Computed values

formula & space group & case & theory & remark & result \\
\hline
AlOs & Pm-3m, cubic & vacancy-assisted In migration, on Os's site, paired with a vacancy of Os & optB86b-vdW on r2SCAN geometries & not checked against measurements; an upper bound; activation energies built on it missed their lab check & migration barrier (in all three dimensions) 2.95 eV; top of the highest hop in which the guest moves (above the lowest guest-vacancy pair) 2.04 eV \\
HfSiO4 & I41/amd, tetragonal & Be_{i} migration, path: the lowest for long-range travel along one line, charge +2 & DFT (r2SCAN) & not checked against measurements & migration barrier 0.36 eV; migration volume (positive if pressure raises the barrier) 0.6 Å³; slope of the migration barrier with tensile biaxial strain in the (001) plane -29 meV/%; slope of the migration barrier with tensile strain under uniaxial stress along [100] (minimum over orientations) -19 meV/%; slope of the migration barrier with tensile strain under uniaxial stress along [100] (maximum over orientations) -9 meV/% \\
diffusion of the O self-interstitial along the (001) twin boundary in monoclinic HfO2 & - & charge -2 & DFT (r2SCAN) & this method missed its lab check; no finite-size charge correction & migration barrier (along [100]) 1.12 eV; migration barrier (along [010]) 1.12 eV; migration barrier in the easiest direction minus the bulk's 0.90 eV \\
rock-salt TaC & Fm-3m & W migration by the vacancy mechanism, path: the lowest for long-range travel, on Ta's site, paired with a vacancy of Ta & RPBE & not checked against measurements & migration barrier 4.85 eV \\
MoP & P-6m2, hexagonal & vacancy-assisted Pt migration, on Mo's site, paired with a vacancy of Mo & DFT (r2SCAN) & not checked against measurements; a structure wasn't relaxed in its final electronic state; a saddle isn't fully relaxed; an upper bound; activation energies built on it missed their lab check & migration barrier (within the (001) plane) 3.73 eV; upper bound on the migration barrier (in all three dimensions) 5.28 eV; top of the highest hop in which the guest moves (above the lowest guest-vacancy pair) 0.68 eV \\
MoN & Pnma, orthorhombic & Li_{i} migration, axes b < c < a & PBEsol on r2SCAN geometries & not checked against measurements; the perfect host can distort, which makes this less sure & migration barrier (along [010]) 2.99 eV; upper bound on the migration barrier (in all three dimensions) 3.48 eV; solution energy at the highest saddle (against bulk Li) 5.64 eV \\
Au & Fm-3m, cubic & vacancy-assisted W migration, on Au's site, paired with a vacancy of Au & RPBE on r2SCAN geometries & not checked against measurements & migration barrier (in all three dimensions) 1.49 eV; top of the highest hop in which the guest moves (above the lowest guest-vacancy pair) 1.49 eV; solute-vacancy binding energy (positive if they attract) 0.08 eV \\
θ-Al2O3 & - & Ar_{i} migration, path: the lowest for long-range travel along one line, charge 0 & DFT (r2SCAN) & not checked against measurements & migration barrier 0.34 eV; migration volume (positive if pressure raises the barrier) 0.1 Å³; slope of the migration barrier with tensile biaxial strain in the (001) plane -13 meV/%; slope of the migration barrier with tensile strain under uniaxial stress along [100] 26 meV/% \\
cubic Y2O3 & Ia-3 & Be migration by the vacancy mechanism, path: the lowest for long-range travel, on Y's site, paired with a vacancy of Y, charge -4 & hybrid DFT (HSE06) & the pair may not be bound; not checked against measurements & migration barrier 2.34 eV \\
ZrC & Fm-3m, cubic & vacancy-assisted Si migration, on Zr's site, paired with a vacancy of Zr & RPBE on r2SCAN geometries & not checked against measurements; a lower path may be missing; activation energies built on it missed their lab check & migration barrier (in all three dimensions) 4.42 eV; top of the highest hop in which the guest moves (above the lowest guest-vacancy pair) 2.64 eV \\
Al3Ru2 & I4/mmm, tetragonal & vacancy-assisted Zr migration, starting from Zr on Ru's site and a vacancy of Ru, whose lowest pair has Zr moved to Al's site & optB86b-vdW on r2SCAN geometries & not checked against measurements; activation energies built on it missed their lab check & migration barrier (within the (001) plane) 2.88 eV; upper bound on the migration barrier (in all three dimensions) 6.47 eV; top of the highest hop in which the guest moves (above the lowest guest-vacancy pair) 2.88 eV \\
rhombohedral perovskite AlLaO3 & - & Ge_{i} migration, path: the lowest for long-range travel along one line, charge +4 & hybrid DFT (HSE06) & not checked against measurements & migration barrier 1.49 eV \\
TaTiN2 & I41/amd, tetragonal & v_{N}-mediated In_{N} diffusion, an ordered alloy & PBEsol on r2SCAN geometries & not checked against measurements; activation energies built on it missed their lab check & migration barrier (along [010]) 2.34 eV; upper bound on the migration barrier (in all three dimensions) 2.42 eV; top of the highest hop in which the guest moves (above the lowest guest-vacancy pair) 1.32 eV \\
diffusion of the pair of substitutional As and a vacancy on Si sites along the coincidence interface of tetragonal MoSi2(110) with Si-terminated 3C-SiC(111) & - & matched at 4:9 surface cells, rotated by 0.1°, SiC strained by -2% and -2.3% & RPBE & the same calculation in r2SCAN missed its lab check; an idealized interface & migration barrier (along [-111]) 1.54 eV; migration barrier (in the plane, perpendicular to [-111]) 1.54 eV; migration barrier in the easiest direction minus the bulk's 0.71 eV; migration barrier in the easiest direction minus the bulk's, plus the segregation energy -0.15 eV \\
hexagonal GeO2 & - & Zn_{i} migration, path: the lowest for long-range travel along one line, charge +2 & hybrid DFT (HSE06) & not checked against measurements & migration barrier 0.21 eV \\
diffusion of the pair of substitutional As and a vacancy on Si sites along the Σ11 (113)[1-10] symmetric tilt grain boundary in fluorite NiSi2 & - & - & DFT-PBEsol & not checked against measurements & migration barrier (along [1-10]) 1.54 eV; migration barrier (along [33-2]) 2.19 eV; migration barrier in the easiest direction minus the bulk's 0.21 eV; migration barrier in the easiest direction minus the bulk's, plus the segregation energy -0.70 eV \\
diffusion of the pair of substitutional As and a vacancy on Si sites in bulk C54 TiSi2 & - & - & DFT-PBEsol & the same calculation in r2SCAN missed its lab check & migration barrier 0.78 eV \\
TaN & P-62m & Mo migration by the interstitial mechanism & HSE06 on r2SCAN geometries & not checked against measurements; a lower path may be missing; a hybrid on so coarse a k-mesh is unreliable in a metal & migration barrier (within the (001) plane) 2.21 eV \\
RuSi & Pm-3m, cubic & vacancy-assisted Ni migration, on Ru's site, paired with a vacancy of Ru & optB86b-vdW on r2SCAN geometries & not checked against measurements; an upper bound; activation energies built on it missed their lab check & migration barrier (in all three dimensions) 3.43 eV; top of the highest hop in which the guest moves (above the lowest guest-vacancy pair) 2.01 eV \\
diffusion of the interstitial H along the coincidence interface of Si-terminated NiSi2(111) with Si-terminated 3C-SiC(111) & - & matched at 9:13 surface cells, rotated by 13.9°, SiC strained by 2.9% and 2.9% & DFT (r2SCAN) & this method missed its lab check; an idealized interface; some host atoms leave their sites in the lowest form & migration barrier (along [-101]) 1.07 eV; migration barrier (along [1-21]) 1.07 eV; migration barrier in the easiest direction minus the bulk's 0.79 eV; migration barrier in the easiest direction minus the bulk's, plus the segregation energy -0.56 eV \\
CaF2 & Fm-3m, cubic & v_{Ca}-mediated Zn_{Ca} diffusion, path: the lowest for long-range travel, charge -2 & hybrid DFT (HSE06) & not checked against measurements & migration barrier 1.63 eV \\
diffusion of the pair of substitutional Si and a vacancy on Al sites along the coincidence interface of Al-terminated θ-CuAl2(001) with O-terminated α-quartz SiO2(0001) & - & matched at 3:5 surface cells, rotated by 15°, SiO2 strained by 3.5% and -0.4% & DFT-PBEsol & the same calculation in r2SCAN missed its lab check; an idealized interface; a path might leave an antisite behind; may depend on the cell's width & migration barrier (along [010]) 1.85 eV; migration barrier (along [-100]) 1.85 eV; migration barrier in the easiest direction minus the bulk's 1.07 eV; migration barrier in the easiest direction minus the bulk's, plus the segregation energy -0.45 eV \\
AlTi2N & P63/mmc, hexagonal & vacancy-assisted In migration, on Al's site, paired with a vacancy of Al & RPBE on r2SCAN geometries & not checked against measurements; activation energies built on it missed their lab check & migration barrier (within the (001) plane) 0.70 eV; top of the highest hop in which the guest moves (above the lowest guest-vacancy pair) 0.60 eV \\
diffusion of the pair of substitutional S and a vacancy on Al sites along the coincidence interface of Al3Sc(111) with N-terminated wurtzite AlN(000-1) & - & matched at 4:13 surface cells, rotated by 13.9°, AlN strained by 3.2% and 3.2% & DFT (r2SCAN) & this method missed its lab check; an idealized interface & migration barrier (along [10-1]) 2.16 eV; migration barrier (along [-12-1]) 2.16 eV; migration barrier in the easiest direction minus the bulk's 0.76 eV; migration barrier in the easiest direction minus the bulk's, plus the segregation energy -1.78 eV \\
diffusion of the pair of substitutional Sn and a vacancy on Si sites along the (110) twin boundary in MnP-type NiSi & - & - & DFT (r2SCAN) & not checked against measurements & migration barrier (along [001]) 2.11 eV; migration barrier (along [1-10]) 2.11 eV; migration barrier in the easiest direction minus the bulk's 0.64 eV; migration barrier in the easiest direction minus the bulk's, plus the segregation energy -0.44 eV \\
diffusion of the pair of substitutional S and a vacancy on Si sites in bulk fluorite CoSi2 & - & - & DFT-PBEsol & not checked against measurements & migration barrier 1.86 eV \\
IrAl & Pm-3m & K migration by the vacancy mechanism, on Al's site, paired with a vacancy of Al & optB86b-vdW on r2SCAN geometries & not checked against measurements; an upper bound; activation energies built on it missed their lab check & migration barrier (in all three dimensions) 2.04 eV; top of the highest hop in which the guest moves (above the lowest guest-vacancy pair) 1.22 eV \\
IrSi & Pnma, orthorhombic & vacancy-assisted In migration, on Si's site, paired with a vacancy of Si, axes b < a < c & DFT (r2SCAN) & not checked against measurements; an upper bound; activation energies built on it missed their lab check & migration barrier (along [010]) 1.46 eV; upper bound on the migration barrier (within the (001) plane) 2.49 eV; upper bound on the migration barrier (in all three dimensions) 2.62 eV; top of the highest hop in which the guest moves (above the lowest guest-vacancy pair) 0.67 eV \\
diffusion of the pair of substitutional Cl and a vacancy on Al sites in bulk θ-CuAl2 & - & - & DFT (r2SCAN) & this method missed its lab check & migration barrier 1.22 eV \\
diffusion of the interstitial C along the coherent interface of C54 TiSi2(001) with O-terminated α-quartz SiO2(0001) & - & matched at 1:1 surface cells, rotated by 0.1°, SiO2 strained by -2.9% and -3.4%, with a the shortest axis and c the longest & DFT (r2SCAN) & this method missed its lab check; an idealized interface & migration barrier (along [110]) 2.15 eV; migration barrier (in the plane, perpendicular to [110]) 2.15 eV; migration barrier in the easiest direction minus the bulk's 1.18 eV; migration barrier in the easiest direction minus the bulk's, plus the segregation energy -0.77 eV \\
ZrN & Fm-3m, cubic & vacancy-assisted Fe migration, on Zr's site, paired with a vacancy of Zr & optB86b-vdW on r2SCAN geometries & not checked against measurements; activation energies built on it missed their lab check & migration barrier (in all three dimensions) 2.92 eV; top of the highest hop in which the guest moves (above the lowest guest-vacancy pair) 2.92 eV \\
Ta4N3 & I4/mmm & In migration by the interstitial mechanism, vacancy-ordered rock-salt structure & RPBE on r2SCAN geometries & not checked against measurements & migration barrier (within the (001) plane) 3.08 eV; upper bound on the migration barrier (in all three dimensions) 3.38 eV; solution energy at the highest saddle (against bulk In) 11.74 eV \\